Simulation summary

Within r²SCAN on r²SCAN+rVV10 geometries, a surface O atom (bonded to Si, and to Al of the adsorbate; 0.3 Å below the adsorbate-free surface's top heavy atom) beside the adsorbed product of the step O-SiMe3* + Al2Me6 → O-Al2Me5* + SiMe4 (earlier: SiMe3(NMe2) binds at O-H and loses NMe2 as HNMe2) on SiO2(101) (α-cristobalite, single SiOH: 4.9 nm⁻²) (areal coverage of 0.61 per square nanometer) (remark: the product may have lower forms) is found to have a Q_Bader of O (ground state) of -1.64 e and an atoms-in-molecules (AIM) charge on O with the core vacancy present and its charge counted of -0.91 e. Within DFT-r2SCAN, Sn_{Hf}–Al_{Hf} in monoclinic HfO2 (charge state -3) is found to have a q_Bader(O) for one atom 4.4 Å from the defect center of -1.34 e.